Calculations on LaAgTiO4 (space group P4/nmm) with r²SCAN yield a magnetization M of 0.0 μB per atom.
Measurements on WC (P-6m2) find a mean surface energy of 2.8 J/m². Calculations on the (30-31) surface of hexagonal WC (space group P-6m2) with r²SCAN yield a surface energy per unit area of 4.0 J/m^2.
With r²SCAN, we obtain for Mg36MnIr17 (space group P4/mmm) a calculated energy gap of 0.0 eV.
With r²SCAN, we obtain for the L12 TaRh3 (111) surface a work function of 4.9 eV.